scalar-relativistic ωB97M-V gives an isolated pair of neutral Te and Au atoms (lowest electronic state found, head-on collision, by centre-of-mass energy) (remark: not checked against measurements) an apsis of the collision at 1000 eV of 0.771 Å and an apsis of the collision at 3000 eV of 0.567 Å.
r2SCAN on r2SCAN+rVV10 geometries gives a surface Si atom (bonded to O, Si and Ge, and to C of the adsorbate; 1.4 Å below the adsorbate-free surface's top heavy atom) beside reacted InMe3 (split into C2H6In (on Ge and O) and CH3 (on Si)) on dimer-reconstructed Si0.5Ge0.5(100) bearing OH on Si and H on Ge in all dimers, in an alternating left-right pattern along the row (coverage 0.82 × 10¹⁴ cm⁻²) (remark: one random arrangement of the alloy; other products may be lower) a ground-state partial charge on Si from Bader analysis of 1.75 e and a Q_Bader of Si (final state, incl. core-hole charge) of 0.76 e.
scalar-relativistic CCSD(T) predicts that an isolated pair of neutral C and Pt atoms (lowest electronic state found, head-on collision, by centre-of-mass energy) (remark: not checked against measurements; lacks spin-orbit coupling, which matters here) has an apsis of the collision at 1 eV of 1.284 Å, an apsis of the collision at 3 eV of 1.251 Å, an apsis of the collision at 10 eV of 1.167 Å, an apsis of the collision at 30 eV of 1.032 Å and an apsis of the collision at 100 eV of 0.839 Å.
HSE06 on r2SCAN geometries predicts that a Zn atom (neighbours O at 1.95, 1.96 and 2.00 Å; nearest metal Zn at 2.69 Å; 1.85 Å from the defect) at an O vacancy (charge +1; the missing O was bonded to 4 Zn; nearest metals Zn at 1.8 Å, Zn at 1.9 Å, Zn at 2.0 Å, Zn at 2.5 Å and Zn at 3.2 Å) in amorphous indium zinc oxide with an atomic In:Zn ratio of 1:5 (remark: a learned potential made the glass; this form is never the stable one in HSE06) has a spin-up minus spin-down s-electron count in the atomic PAW sphere of 0.029 electrons, a spin-up minus spin-down p occupancy of the atom's PAW sphere of 0.035 electrons and a d-orbital spin population in the atom's PAW sphere of 0.009 electrons.
HSE06+rVV10 on r2SCAN+rVV10 geometries gives Ni adatom on a free-standing 1H-MoS2 monolayer with a nearest-neighbour S divacancy in the top layer (remark: the same calculation in r2SCAN+rVV10 missed its lab check) an E_sheet + E_free atom − E_sheet+atom at the most stable site of 3.47 eV and a ΔE at the most stable site, relative to an adatom on the defect-free sheet of -1.16 eV.
r²SCAN gives V_O defect in the interface region of a-HfO2 on a-InGaZn4O7 (site with 1 Ga, 1 In and 2 Zn neighbors in amorphous InGaZn4O7, 6.6 Å away from interface 2) (remark: one site in one model; shallow levels aren't counted; a lower structure may be missing) a thermodynamically stable charge state for all Fermi levels in the gap of amorphous InGaZn4O7 of 2 e.
r2SCAN-D4//PBE0-D3(BJ) predicts that the gas-phase reaction TiBr(OMe)3 → Ti(OMe)3 + Br has a bond dissociation enthalpy, ΔH_298 of 380.1 kJ/mol.
a collision-limit estimate on r2SCAN-D4//PBE0-D3(BJ) predicts that the gas-phase reaction Mn(MeCp)(CO)3 → Mn(CO)3 + MeCp (remark: not checked against measurements; a ground state's spin is unsure) has a log10 of the upper-bound first-order rate constant (s⁻¹) in the high-pressure limit at 200 °C of -29.1, a log10 of the upper-bound first-order rate constant (s⁻¹) in the high-pressure limit at 300 °C of -20.1 and a log10 of the upper-bound first-order rate constant (s⁻¹) in the high-pressure limit at 400 °C of -13.8.